First-principles data

At the GGA-PBEsol level, neutral interstitial Cs (Cs_i) in vacancy-ordered double perovskite caesium hexachloromolybdate(IV) (space group Fm-3m, no. 225) (36-atom cell, chemical potentials of the pure elements) (remark: doubtful: it includes the strain energy of another functional's geometry) shows an energy of formation of -2.43 eV.